First-principles data

Calculations on Gd2Cl5 [P21/m, No. 11] with r²SCAN+rVV10 shifted to the HSE06 gap yield a refractive index at 589 nm (at 18° from a) of 1.99, a refractive index at 589 nm (at 17° from c) of 2.30 and a refractive index at 589 nm (along b) of 3.01.
With r2SCAN, we obtain for Zn3Mg6La2 [P-62m, No. 189] a reflectance (450 nm) of 56 %, a reflectance (550 nm) of 66 %, a reflectance (633 nm) of 66 % and a reflectance (650 nm) of 66 %.
With r2SCAN, we obtain for Yb2CuS2O14Te2 [P-1, No. 2] an energy above hull of 0.0 meV/atom, a cohesive energy of 4.63 eV/atom, a density of 5.34 g/cm³ and a formation energy with spin-orbit coupling of -1.871 eV/atom.
With r2SCAN, we obtain for Pd4Mg8Sr [I4/mmm, No. 139] an electrons per atom (filled shells, Pd 4d) of 9.6 and a band centre from the Fermi level (filled shells, Pd 4d) of -3.10 eV.